First-principles data

crystal, symmetry, functional, result
trigonal CaGe2, "P-3m1, No. 164", DFT (r2SCAN), "ħω_p (intraband, unscreened) 1.51 eV; lowest plasmon energy ħω_pl 14.43 eV; fraction of incident sunlight absorbed by an opaque specimen 57 %; light transmittance τv of a 10 nm layer 22 %; spectral extent of optical hyperbolicity 0.00 eV; mean interband ε″ (800–2500 nm) 3.2"
hexagonal ScHf2Ti3, "P-62m, No. 189", DFT (r2SCAN), "ħω_p (intraband, unscreened) 3.01 eV; minimum unscreened ħω_p over polarizations 2.63 eV; lowest plasmon energy ħω_pl 9.30 eV; fraction of incident sunlight absorbed by an opaque specimen 41 %; light transmittance τv of a 10 nm layer 17 %; spectral extent of optical hyperbolicity 0.00 eV"
orthorhombic Sr6Ag5Au, "Cmmm, No. 65", DFT (r2SCAN), "ħω_p (intraband, unscreened) 5.23 eV; minimum unscreened ħω_p over polarizations 5.16 eV; lowest plasmon energy ħω_pl 9.84 eV; fraction of incident sunlight absorbed by an opaque specimen 39 %; light transmittance τv of a 10 nm layer 42 %; spectral extent of optical hyperbolicity 0.00 eV"
orthorhombic TiTe3, "Cmcm, No. 63", r2SCAN+rVV10, "ħω_p (intraband, unscreened) 3.57 eV; minimum unscreened ħω_p over polarizations 0.73 eV; lowest plasmon energy ħω_pl 17.27 eV; fraction of incident sunlight absorbed by an opaque specimen 51 %; light transmittance τv of a 10 nm layer 25 %; spectral extent of optical hyperbolicity 0.09 eV"
monoclinic V2Ni4Pt3, "C2/m, No. 12", DFT (r2SCAN), "ħω_p (intraband, unscreened) 2.74 eV; minimum unscreened ħω_p over polarizations 2.34 eV; plasmonic quality factor −ε1/ε2 at 633 nm 0.25; fraction of incident sunlight absorbed by an opaque specimen 31 %; light transmittance τv of a 10 nm layer 9 %; spectral extent of optical hyperbolicity 0.00 eV"
tetragonal TbFe2B2, "I4/mmm, No. 139", DFT (r2SCAN), "ħω_p (intraband, unscreened) 3.30 eV; minimum unscreened ħω_p over polarizations 2.69 eV; lowest plasmon energy ħω_pl 18.42 eV; plasmonic quality factor −ε1/ε2 at 633 nm 0.00; fraction of incident sunlight absorbed by an opaque specimen 47 %; light transmittance τv of a 10 nm layer 34 %"
tetragonal Y2PtIn, "P4/mmm, No. 123", DFT (r2SCAN), "ħω_p (intraband, unscreened) 4.91 eV; minimum unscreened ħω_p over polarizations 4.76 eV; lowest plasmon energy ħω_pl 11.95 eV; plasmonic quality factor −ε1/ε2 at 633 nm 0.06; fraction of incident sunlight absorbed by an opaque specimen 43 %; light transmittance τv of a 10 nm layer 30 %"
tetragonal Ti2RhSi2, "P4/mbm, No. 127", DFT (r2SCAN), "ħω_p (intraband, unscreened) 2.00 eV; minimum unscreened ħω_p over polarizations 1.32 eV; lowest plasmon energy ħω_pl 19.75 eV; fraction of incident sunlight absorbed by an opaque specimen 47 %; light transmittance τv of a 10 nm layer 18 %; spectral extent of optical hyperbolicity 0.00 eV"
tetragonal YCuSi, "I4_1md, No. 109", DFT (r2SCAN), "ħω_p (intraband, unscreened) 4.16 eV; minimum unscreened ħω_p over polarizations 4.10 eV; lowest plasmon energy ħω_pl 14.89 eV; plasmonic quality factor −ε1/ε2 at 633 nm 0.71; fraction of incident sunlight absorbed by an opaque specimen 45 %; light transmittance τv of a 10 nm layer 52 %"
tetragonal V2PdPt, "P4/mmm, No. 123", DFT (r2SCAN), "ħω_p (intraband, unscreened) 4.61 eV; minimum unscreened ħω_p over polarizations 4.19 eV; lowest plasmon energy ħω_pl 11.46 eV; fraction of incident sunlight absorbed by an opaque specimen 38 %; light transmittance τv of a 10 nm layer 14 %; spectral extent of optical hyperbolicity 0.00 eV"
orthorhombic Ta3Ru, "Immm, No. 71", DFT (r2SCAN), "ħω_p (intraband, unscreened) 5.30 eV; minimum unscreened ħω_p over polarizations 4.71 eV; lowest plasmon energy ħω_pl 15.98 eV; plasmonic quality factor −ε1/ε2 at 633 nm 0.02; fraction of incident sunlight absorbed by an opaque specimen 36 %; light transmittance τv of a 10 nm layer 14 %"
orthorhombic Hf7B6C3, "Cmmm, No. 65", DFT (r2SCAN), "ħω_p (intraband, unscreened) 3.18 eV; minimum unscreened ħω_p over polarizations 1.44 eV; lowest plasmon energy ħω_pl 21.58 eV; fraction of incident sunlight absorbed by an opaque specimen 50 %; light transmittance τv of a 10 nm layer 24 %; spectral extent of optical hyperbolicity 0.15 eV"